Hf5Bi4 in I4/m was studied in BEEF-vdW (remark: doubtful: it includes the strain energy of another functional's geometry), where its formation energy equals -0.09 eV/atom.